Relaxed structures from a DFT study of N on As's site at the B core of the 90° Shockley partial in BAs (F-43m)

They can include metastable forms and reference structures, such as a clean host or a free molecule. Learned potentials proposed many of the starting structures, and made any amorphous part.

The defect in the dipole's cell (As287B288N), relaxed in r2SCAN:
576
Lattice="16.5858 -16.6472 0.0114 18.557 16.6472 -0.0169 0 0 13.5337" pbc="T T T"
As 17.331 -14.205 0.023
B 19.244 -13.496 0.023
As 13.289 -11.439 0.016
As 19.161 -11.425 0.015
B 15.243 -10.735 0.018
B 21.08 -10.706 0.013
As 9.281 -8.674 0.017
As 15.206 -8.652 0.013
As 21.048 -8.653 0.009
B 17.166 -7.965 0.012
As 17.182 -5.888 0.012
As 22.992 -5.922 0.004
B 24.938 -5.269 0.021
B 7.259 -5.16 0.01
B 13.264 -5.164 0.009
B 19.147 -5.204 0.008
As 24.967 -3.217 0.029
As 7.195 -3.064 0.005
As 13.341 -3.073 0.011
As 19.226 -3.13 0.009
B 21.199 -2.452 0
B 3.211 -2.43 0.025
B 15.357 -2.409 0.01
As 15.573 -0.335 0.023
B 0.986 0.353 0.033
B 17.558 0.352 0.004
As 17.788 2.424 0.009
As 29.999 2.377 0.016
As 6.494 2.489 0.011
B 25.822 3.014 0.034
B 19.777 3.116 0.006
B 31.94 3.13 0.01
B 14.003 3.186 0.004
As 25.846 5.134 0.016
As 13.992 5.222 0.037
As 19.877 5.192 0.007
As 8.39 5.277 0.002
B 27.839 5.848 0.004
B 15.963 5.904 0.032
B 21.864 5.874 0.009
As 10.283 7.915 0.046
As 16.035 7.955 0.009
As 21.901 7.961 0.006
B 12.187 8.639 0.018
B 17.98 8.654 0.005
B 23.872 8.657 0.01
As 12.181 10.672 0.032
As 17.968 10.724 0.002
As 23.859 10.756 0.004
B 14.1 11.368 -0.004
B 19.907 11.429 0.002
As 19.834 13.506 0.001
B 15.939 14.176 -0.007
B 26.907 -2.586 0.108
As 2.989 -0.339 0.066
B 6.748 0.401 0.084
As 12.056 2.645 0.051
B 11.609 0.651 0.334
B 10.405 5.84 0.264
As 27.212 -0.59 0.41
B 9.965 0.644 1.013
As 29.49 -0.557 1.544
As 9.366 2.636 1.533
As 10.305 -2.992 1.592
B 7.366 5.96 1.642
As 14.41 -14.213 1.711
B 16.337 -13.5 1.714
As 16.243 -11.427 1.708
As 22.046 -11.4 1.693
B 12.259 -10.779 1.707
B 18.181 -10.731 1.707
As 12.238 -8.666 1.699
As 18.142 -8.659 1.703
As 23.94 -8.656 1.678
B 8.29 -7.959 1.709
B 14.214 -7.963 1.706
B 20.085 -7.964 1.701
B 25.883 -8.005 1.694
As 25.877 -5.981 1.705
As 14.23 -5.867 1.706
As 20.099 -5.9 1.7
As 8.291 -5.831 1.697
B 16.215 -5.191 1.705
B 22.049 -5.223 1.696
B 10.281 -5.114 1.65
As 22.114 -3.156 1.697
As 4.241 -3.102 1.718
As 16.296 -3.11 1.708
B 29.701 -2.584 1.696
B 24.067 -2.499 1.714
B 6.197 -2.361 1.73
B 18.287 -2.427 1.7
B 12.384 -2.331 1.682
As 18.481 -0.354 1.691
As 24.238 -0.413 1.682
B 20.483 0.34 1.667
B 33.23 0.346 1.684
B 14.696 0.374 1.726
As 14.894 2.447 1.702
As 20.74 2.409 1.69
As 3.643 2.454 1.708
B 28.873 2.984 1.704
B 16.856 3.126 1.701
B 22.777 3.073 1.692
B 5.519 3.194 1.689
B 11.168 3.645 1.658
As 28.828 5.123 1.695
As 16.942 5.196 1.696
As 22.852 5.166 1.696
N 11.205 5.305 1.684
B 12.793 5.819 1.693
B 24.855 5.834 1.716
B 18.91 5.889 1.696
As 13.09 7.907 1.703
As 18.956 7.964 1.695
As 24.875 7.957 1.702
B 15.048 8.605 1.696
B 20.917 8.66 1.695
As 15.048 10.681 1.696
As 20.905 10.744 1.694
B 16.976 11.398 1.692
B 22.86 11.457 1.696
As 16.91 13.474 1.686
B 18.823 14.191 1.69
As 18.614 16.286 1.698
B 27.805 -5.322 1.754
As 27.8 -3.296 1.798
As 12.728 -0.254 1.771
B 3.964 0.375 1.77
As 26.738 2.313 1.775
As 6.034 -0.264 1.871
B 26.193 0.281 1.937
As 9.842 -0.207 3.024
B 10.411 5.849 3.08
B 8.353 3.28 3.245
B 9.405 -2.278 3.286
As 32.278 -0.386 3.343
B 23.304 0.3 3.344
B 30.236 0.31 3.316
As 12.007 2.569 3.333
As 8.402 5.289 3.256
As 10.286 7.923 3.329
As 17.335 -14.204 3.404
B 19.246 -13.492 3.407
As 13.285 -11.446 3.397
As 19.16 -11.426 3.399
B 15.241 -10.74 3.398
B 21.082 -10.723 3.39
As 9.279 -8.678 3.398
As 15.206 -8.657 3.396
As 21.045 -8.668 3.389
B 17.166 -7.968 3.394
B 22.977 -7.987 3.373
B 11.251 -7.947 3.387
As 17.183 -5.892 3.393
As 22.977 -5.948 3.385
As 11.257 -5.826 3.369
B 24.919 -5.326 3.388
B 19.146 -5.204 3.391
B 7.308 -5.105 3.398
B 13.252 -5.149 3.397
As 24.931 -3.307 3.398
As 30.64 -3.214 3.406
As 19.224 -3.132 3.389
As 7.296 -2.966 3.392
As 13.308 -3.049 3.405
B 3.194 -2.434 3.401
B 15.341 -2.402 3.403
B 21.189 -2.449 3.386
As 21.35 -0.373 3.371
As 2.97 -0.342 3.416
As 15.553 -0.329 3.439
B 0.994 0.355 3.391
B 11.775 0.448 3.423
B 17.564 0.353 3.408
As 17.793 2.425 3.391
As 23.713 2.361 3.413
As 29.967 2.385 3.377
As 6.476 2.556 3.39
B 13.968 3.146 3.391
B 19.785 3.114 3.385
B 31.928 3.119 3.378
As 25.841 5.128 3.434
As 13.975 5.199 3.355
As 19.881 5.193 3.384
B 27.838 5.841 3.396
B 15.953 5.889 3.359
B 21.87 5.877 3.386
As 16.028 7.945 3.382
As 21.909 7.97 3.385
B 12.191 8.637 3.394
B 17.975 8.648 3.383
B 23.886 8.674 3.389
As 12.187 10.664 3.418
As 17.963 10.719 3.383
As 23.884 10.787 3.384
B 14.097 11.377 3.394
B 19.901 11.423 3.383
As 19.825 13.499 3.38
B 15.936 14.177 3.376
B 26.827 -2.598 3.506
B 25.812 3.007 3.477
B 6.925 0.563 3.697
As 26.515 -0.595 3.81
B 8.568 0.566 4.408
As 24.226 -0.571 4.93
As 9.194 2.527 4.926
As 10.289 -2.991 5.038
B 33.221 0.346 5.047
As 11.186 5.226 4.984
B 7.427 5.95 5.002
As 14.396 -14.216 5.09
B 16.33 -13.506 5.095
As 16.238 -11.431 5.092
As 22.074 -11.393 5.073
B 12.283 -10.746 5.089
B 18.178 -10.736 5.09
As 18.139 -8.665 5.087
As 23.951 -8.664 5.055
As 12.253 -8.649 5.079
B 8.287 -7.963 5.09
B 14.223 -7.954 5.085
B 20.081 -7.975 5.082
B 25.896 -8.042 5.056
As 25.888 -5.992 5.077
As 14.238 -5.865 5.083
As 20.09 -5.914 5.083
As 8.289 -5.839 5.085
B 27.811 -5.313 5.12
B 16.221 -5.191 5.085
B 22.036 -5.247 5.076
B 10.274 -5.115 5.064
As 22.084 -3.197 5.078
As 4.221 -3.122 5.085
As 16.305 -3.114 5.086
B 24.025 -2.585 5.073
B 29.66 -2.511 5.086
B 6.156 -2.367 5.083
B 18.294 -2.426 5.083
B 12.333 -2.323 5.111
As 18.493 -0.352 5.091
As 29.479 -0.415 5.055
B 20.473 0.345 5.071
B 3.845 0.372 5.121
B 14.574 0.379 5.142
As 14.876 2.442 5.087
As 20.727 2.416 5.082
As 3.644 2.462 5.087
B 16.847 3.12 5.078
B 22.746 3.095 5.083
B 28.954 3.088 5.096
B 5.532 3.211 5.087
B 11.135 3.182 5.058
As 16.924 5.193 5.064
As 22.841 5.179 5.083
As 28.879 5.177 5.083
B 13.117 5.891 5.08
B 18.901 5.884 5.068
B 24.841 5.857 5.1
As 13.142 7.943 5.082
As 18.952 7.959 5.074
As 24.869 7.966 5.086
B 15.077 8.633 5.077
B 20.914 8.653 5.076
As 15.07 10.688 5.076
As 20.9 10.736 5.074
B 16.988 11.413 5.074
B 22.852 11.443 5.074
As 16.921 13.486 5.07
B 18.834 14.198 5.072
As 18.631 16.291 5.061
As 27.798 -3.281 5.158
As 5.798 -0.285 5.175
As 12.488 -0.224 5.229
As 26.986 2.347 5.165
B 27.529 0.304 5.325
As 8.676 -0.261 6.409
As 11.27 -5.846 6.75
B 9.134 -2.322 6.665
As 21.429 -0.382 6.729
As 32.356 -0.376 6.749
B 23.482 0.299 6.701
B 30.413 0.304 6.716
As 23.751 2.369 6.746
B 8.352 3.257 6.66
As 8.336 5.281 6.709
B 10.255 5.944 6.714
As 17.334 -14.203 6.789
B 19.248 -13.495 6.789
As 13.291 -11.438 6.784
As 19.172 -11.424 6.778
B 15.245 -10.734 6.786
B 21.098 -10.707 6.768
As 9.281 -8.674 6.784
As 15.207 -8.651 6.781
As 21.053 -8.655 6.771
B 11.256 -7.957 6.768
B 17.168 -7.965 6.78
B 22.991 -7.974 6.754
As 17.183 -5.888 6.779
As 22.995 -5.927 6.766
B 24.945 -5.286 6.776
B 7.255 -5.167 6.777
B 13.263 -5.162 6.772
B 19.148 -5.204 6.776
As 24.971 -3.228 6.791
As 30.642 -3.227 6.762
As 7.189 -3.075 6.77
As 13.339 -3.071 6.771
As 19.226 -3.13 6.776
B 21.199 -2.453 6.768
B 3.213 -2.429 6.791
B 15.356 -2.409 6.775
As 2.99 -0.338 6.833
As 15.57 -0.336 6.787
B 0.988 0.355 6.8
B 6.744 0.395 6.846
B 17.556 0.353 6.769
As 17.786 2.425 6.773
As 29.999 2.377 6.783
As 6.498 2.488 6.772
As 12.063 2.561 6.789
B 25.821 3.014 6.802
B 19.775 3.117 6.771
B 31.941 3.13 6.777
B 13.999 3.178 6.776
As 25.844 5.134 6.783
As 14.069 5.226 6.774
As 19.871 5.192 6.767
B 27.838 5.848 6.772
B 16.009 5.901 6.77
B 21.859 5.874 6.772
As 10.257 7.966 6.751
As 16.046 7.961 6.771
As 21.898 7.96 6.772
B 12.192 8.632 6.777
B 17.987 8.658 6.768
B 23.869 8.655 6.777
As 12.184 10.671 6.796
As 17.973 10.729 6.767
As 23.856 10.752 6.77
B 14.103 11.37 6.762
B 19.91 11.431 6.767
As 19.836 13.508 6.768
B 15.941 14.178 6.76
B 26.908 -2.589 6.874
B 11.603 0.58 7.064
As 27.212 -0.593 7.176
B 9.952 0.57 7.761
As 29.49 -0.558 8.312
As 9.33 2.544 8.294
As 23.94 -8.656 8.445
B 10.28 -5.117 8.417
As 10.303 -2.999 8.358
B 12.386 -2.343 8.449
As 24.24 -0.42 8.448
B 20.482 0.341 8.434
B 7.379 5.964 8.409
As 14.412 -14.212 8.477
B 16.34 -13.499 8.48
As 16.249 -11.426 8.475
As 22.057 -11.399 8.46
B 12.259 -10.778 8.474
B 18.192 -10.731 8.473
As 12.237 -8.664 8.466
As 18.147 -8.66 8.47
B 8.288 -7.96 8.476
B 14.214 -7.961 8.473
B 20.091 -7.968 8.467
B 25.883 -8.016 8.461
As 25.88 -5.989 8.472
As 14.229 -5.863 8.473
As 20.103 -5.903 8.467
As 8.289 -5.834 8.464
B 27.807 -5.327 8.52
B 16.215 -5.19 8.472
B 22.055 -5.228 8.463
As 22.116 -3.16 8.464
As 4.242 -3.102 8.485
As 16.294 -3.11 8.474
B 29.702 -2.584 8.463
B 24.071 -2.51 8.48
B 6.199 -2.363 8.497
B 18.285 -2.426 8.466
As 18.479 -0.352 8.457
As 12.728 -0.274 8.534
B 33.232 0.348 8.451
B 3.967 0.376 8.537
B 14.695 0.368 8.492
As 26.737 2.312 8.542
As 14.898 2.442 8.468
As 20.738 2.411 8.456
As 3.647 2.455 8.475
B 28.873 2.984 8.471
B 16.859 3.126 8.467
B 22.775 3.073 8.458
B 5.526 3.193 8.455
B 11.18 3.309 8.45
As 28.828 5.123 8.462
As 16.957 5.197 8.463
As 22.846 5.166 8.463
As 11.208 5.307 8.459
B 24.852 5.834 8.483
B 13.141 5.934 8.463
B 18.917 5.89 8.463
As 13.158 7.969 8.471
As 18.959 7.965 8.462
As 24.873 7.956 8.469
B 15.086 8.655 8.463
B 20.918 8.661 8.462
As 15.072 10.709 8.463
As 20.906 10.745 8.461
B 16.991 11.417 8.459
B 22.861 11.457 8.463
As 16.919 13.485 8.453
B 18.829 14.2 8.458
As 18.618 16.292 8.465
As 27.801 -3.299 8.565
As 6.035 -0.264 8.637
B 26.194 0.279 8.704
As 9.848 -0.229 9.799
B 8.356 3.279 10.019
B 22.982 -7.99 10.147
As 11.256 -5.824 10.138
B 9.405 -2.29 10.06
As 21.35 -0.374 10.137
As 32.279 -0.384 10.11
B 23.304 0.298 10.109
B 30.237 0.309 10.083
As 29.968 2.385 10.143
As 12.026 2.489 10.137
B 31.929 3.119 10.144
As 8.344 5.298 10.088
As 19.828 13.502 10.148
B 15.938 14.179 10.143
As 17.338 -14.202 10.172
B 19.25 -13.491 10.175
As 13.286 -11.446 10.163
As 19.171 -11.426 10.17
B 15.243 -10.74 10.163
B 21.099 -10.724 10.167
As 9.279 -8.678 10.165
As 15.207 -8.656 10.162
As 21.05 -8.669 10.16
B 17.168 -7.968 10.161
B 11.25 -7.946 10.154
As 22.98 -5.952 10.156
As 17.184 -5.892 10.16
B 24.926 -5.341 10.167
B 19.147 -5.205 10.157
B 7.307 -5.106 10.165
B 13.251 -5.147 10.168
As 24.935 -3.316 10.169
As 30.641 -3.211 10.174
As 19.225 -3.132 10.155
As 7.297 -2.969 10.161
As 13.307 -3.047 10.178
B 21.189 -2.45 10.151
B 3.197 -2.432 10.169
B 15.341 -2.402 10.172
As 2.974 -0.34 10.184
As 15.552 -0.329 10.207
B 0.997 0.357 10.159
B 11.791 0.407 10.21
B 17.563 0.354 10.176
As 17.793 2.427 10.16
As 23.712 2.36 10.179
As 6.476 2.558 10.163
B 25.811 3.007 10.243
B 13.975 3.144 10.156
B 19.784 3.115 10.153
As 25.839 5.128 10.2
As 14.058 5.207 10.154
As 19.877 5.193 10.157
B 27.837 5.841 10.162
B 16.002 5.889 10.155
B 21.867 5.877 10.156
B 10.256 5.966 10.177
As 10.258 7.983 10.161
As 16.042 7.952 10.154
As 21.907 7.97 10.153
B 12.196 8.633 10.169
B 17.983 8.653 10.154
B 23.885 8.674 10.157
As 12.19 10.665 10.188
As 17.969 10.725 10.151
As 23.884 10.786 10.151
B 14.101 11.38 10.162
B 19.905 11.426 10.151
B 26.828 -2.601 10.273
B 6.93 0.565 10.466
As 26.515 -0.597 10.576
B 8.575 0.566 11.177
As 24.226 -0.571 11.695
As 9.195 2.531 11.7
As 23.95 -8.662 11.84
As 12.253 -8.649 11.846
B 20.081 -7.975 11.849
As 20.09 -5.914 11.849
B 22.036 -5.247 11.844
B 10.274 -5.113 11.836
As 22.084 -3.197 11.844
As 10.291 -2.989 11.813
B 24.025 -2.585 11.84
B 18.294 -2.426 11.849
As 29.479 -0.414 11.822
B 20.473 0.345 11.837
B 33.221 0.346 11.814
As 20.727 2.416 11.849
B 22.746 3.095 11.85
B 11.137 3.183 11.824
As 28.879 5.177 11.849
B 13.119 5.894 11.844
B 7.424 5.952 11.823
As 18.953 7.96 11.847
B 15.078 8.634 11.846
B 20.915 8.654 11.846
As 15.07 10.689 11.845
As 20.901 10.737 11.842
B 16.988 11.413 11.842
B 22.853 11.444 11.843
As 16.922 13.487 11.837
B 18.835 14.199 11.839
As 18.631 16.291 11.828
As 14.396 -14.216 11.856
B 16.33 -13.506 11.861
As 16.238 -11.431 11.858
As 22.073 -11.393 11.876
B 12.283 -10.746 11.855
B 18.178 -10.736 11.857
As 18.139 -8.665 11.854
B 8.287 -7.963 11.858
B 14.223 -7.954 11.852
B 25.894 -8.038 11.881
As 25.887 -5.99 11.881
As 14.238 -5.865 11.851
As 8.29 -5.838 11.853
B 27.811 -5.313 11.892
B 16.221 -5.19 11.852
As 27.798 -3.28 11.927
As 4.223 -3.12 11.853
As 16.305 -3.114 11.853
B 29.66 -2.511 11.854
B 6.159 -2.364 11.851
B 12.334 -2.32 11.897
As 18.493 -0.352 11.858
As 5.805 -0.283 11.945
B 3.849 0.372 11.89
B 14.578 0.381 11.913
As 26.986 2.347 11.931
As 14.88 2.443 11.857
As 3.643 2.462 11.857
B 16.85 3.121 11.851
B 28.954 3.088 11.862
B 5.529 3.212 11.862
As 11.187 5.229 11.904
As 16.926 5.194 11.861
As 22.842 5.179 11.851
B 18.902 5.885 11.854
B 24.841 5.858 11.867
As 13.143 7.945 11.858
As 24.869 7.967 11.853
As 12.495 -0.218 12.021
B 27.529 0.304 12.092
As 8.692 -0.229 13.192
B 9.142 -2.303 13.443
B 8.341 3.261 13.434
B 11.256 -7.957 13.536
B 22.985 -7.969 13.529
As 11.271 -5.847 13.519
As 30.641 -3.23 13.53
As 21.429 -0.382 13.495
As 32.356 -0.378 13.516
B 23.482 0.301 13.467
B 30.413 0.305 13.483
As 23.751 2.37 13.511
